DFT results

- monoclinic VTiGe<sub>4</sub> (C2/m): PET-OMAD-S (machine-learned potential) ΔH<sub>f</sub> -0.29 eV/atom